First-principles data

Sc4MoAl3 [#139], Ti at the Sc position, x_Ti = 25% / GGA-PBEsol / density of states N(E) averaged over approximately E_F ± 0.4 eV: 0.504 states/eV per atom
LaMn2BSi2 [#123], Sn at the Si position, 1-in-8 replacement / r2SCAN+rVV10 / density of states N(E) averaged over approximately E_F ± 0.4 eV: 0.353 states/eV per atom / spin polarization near the Fermi level: -13.76 % / net magnetic moment of the simulation cell (spin only): 21.49 μ_B / max. atomic spin moment m_s: 2.857 μ_B
Nb3B4 [#12], Al at the B position (3-fold site), 1-in-20 replacement / HSE03 / density of states N(E) averaged over approximately E_F ± 0.4 eV: 0.264 states/eV per atom
W2Mo2Ir3Pt [#25], neutral vacancy on the Ir sublattice (site 3 of 3), 32-atom supercell / SCAN+rVV10 / density of states N(E) averaged over approximately E_F ± 0.4 eV: 0.560 states/eV per atom
FePd5Sb [P4/mmm] / DFT-LDA / density of states N(E) averaged over approximately E_F ± 0.4 eV: 0.603 states/eV per atom / max. atomic spin moment m_s: 3.242 μ_B
Ba2CaAu [#123], Cu at the Au position, 1-in-8 replacement / r2SCAN+SOC / density of states N(E) averaged over approximately E_F ± 0.4 eV: 0.977 states/eV per atom
Cu3Si (tricopper silicide) [#12] / HSE / density of states N(E) averaged over approximately E_F ± 0.4 eV: 0.250 states/eV per atom
ScAgGa [#187], neutral H interstitial, 36-atom supercell / r²SCAN / density of states N(E) averaged over approximately E_F ± 0.4 eV: 0.533 states/eV per atom
rock-salt scandium monosulfide, Bi at the Sc position, 1-in-27 replacement / r²SCAN / density of states N(E) averaged over approximately E_F ± 0.4 eV: 0.437 states/eV per atom
FeGe2 (iron digermanide) [#140], Zn at the Fe position, 1-in-8 replacement / HSE / density of states N(E) averaged over approximately E_F ± 0.4 eV: 0.302 states/eV per atom / spin polarization near the Fermi level: 10.34 % / net magnetic moment of the simulation cell (spin only): 15.17 μ_B / max. atomic spin moment m_s: 2.937 μ_B
CaY2ZrP4 [#10], Nb at the Zr position, 1-in-4 replacement / HISS / density of states N(E) averaged over approximately E_F ± 0.4 eV: 0.108 states/eV per atom
Ta3W4N7 [#187] / DFT-LDA / density of states N(E) averaged over approximately E_F ± 0.4 eV: 0.414 states/eV per atom
CoNiSi4 [#59] / r²SCAN / density of states N(E) averaged over approximately E_F ± 0.4 eV: 0.183 states/eV per atom
CaMn4Al8 [#71], neutral vacancy on the Al sublattice (14-fold site), 26-atom supercell / r²SCAN / density of states N(E) averaged over approximately E_F ± 0.4 eV: 0.569 states/eV per atom / spin polarization near the Fermi level: -35.36 % / net magnetic moment of the simulation cell (spin only): 21.1 μ_B / max. atomic spin moment m_s: 2.893 μ_B
PbAgBi [#36] / WC / density of states N(E) averaged over approximately E_F ± 0.4 eV: 0.347 states/eV per atom
Sn3Ge13 [#8], neutral vacancy on the Sn sublattice (site 3 of 3), 48-atom supercell / r²SCAN (remark: doubtful: a label or description may not fit the structure that was computed) / density of states N(E) averaged over approximately E_F ± 0.4 eV: 0.137 states/eV per atom
Fe5PtPd2Ni2 [P4mm] / AM05 / density of states N(E) averaged over approximately E_F ± 0.4 eV: 0.835 states/eV per atom / spin polarization near the Fermi level: -52.34 % / max. atomic spin moment m_s: 2.854 μ_B
NiAs-type PtSn / GGA-PBEsol / density of states N(E) averaged over approximately E_F ± 0.4 eV: 0.370 states/eV per atom
Ti3AgAl4 [P2/m], neutral Al vacancy (next to 2 Ag, 4 Al and 6 Ti), 32-atom cell / GGA-PBEsol / density of states N(E) averaged over approximately E_F ± 0.4 eV: 0.785 states/eV per atom
IrNi2 [I4/mmm], Cu substituting for Ni, 1 in 18 / HSE / density of states N(E) averaged over approximately E_F ± 0.4 eV: 0.887 states/eV per atom
Ru6RhAl7 [#123] / WC / density of states N(E) averaged over approximately E_F ± 0.4 eV: 0.689 states/eV per atom
HfFe5 [#216], neutral vacancy on the Hf sublattice, 24-atom supercell / HSE / density of states N(E) averaged over approximately E_F ± 0.4 eV: 0.410 states/eV per atom / spin polarization near the Fermi level: -42.17 % / net magnetic moment of the simulation cell (spin only): 51.49 μ_B / max. atomic spin moment m_s: 3.226 μ_B
Nb3S4 [#176], Ni at the Nb position, 1-in-12 replacement / HISS / density of states N(E) averaged over approximately E_F ± 0.4 eV: 0.240 states/eV per atom
WMoCu2Al8 [#149] / HSE / density of states N(E) averaged over approximately E_F ± 0.4 eV: 0.445 states/eV per atom
TaPd14Cu [P4/mmm] / GGA-PBEsol / density of states N(E) averaged over approximately E_F ± 0.4 eV: 1.042 states/eV per atom
Mn4ZnN3 [#194], Al at the Zn position, x_Al = 16.7% / r²SCAN / density of states N(E) averaged over approximately E_F ± 0.4 eV: 0.519 states/eV per atom / spin polarization near the Fermi level: 21.77 % / net magnetic moment of the simulation cell (spin only): 65.76 μ_B / max. atomic spin moment m_s: 3.050 μ_B
1T-platinum ditelluride, Ta at the Pt position, 1-in-9 replacement / WC / density of states N(E) averaged over approximately E_F ± 0.4 eV: 0.445 states/eV per atom
Ta2NbMoSe8 [#187], Sb at the Nb position, 1-in-4 replacement / HSE06+D3(BJ) (remark: doubtful: the cells may differ in a second way, such as a distortion that only some of them made, so their differences needn't come from the stated change) / density of states N(E) averaged over approximately E_F ± 0.4 eV: 0.324 states/eV per atom
Zn2Ga3Al6 [#166], neutral vacancy on the Zn sublattice, 44-atom supercell / r2SCAN+D3(BJ) / density of states N(E) averaged over approximately E_F ± 0.4 eV: 0.323 states/eV per atom
HfZr6In [#123] / r²SCAN / density of states N(E) averaged over approximately E_F ± 0.4 eV: 1.137 states/eV per atom
Zr4RuN2 [#63], Ti at the Zr position (next to 2 N and 2 Ru), 1-in-16 replacement / GGA-PBEsol (remark: doubtful: it relaxed to a cell whose proportions differ from the given one's by over 8%) / density of states N(E) averaged over approximately E_F ± 0.4 eV: 0.510 states/eV per atom
TaW2MoP4 [P-6m2] / GGA-PBEsol / density of states N(E) averaged over approximately E_F ± 0.4 eV: 0.394 states/eV per atom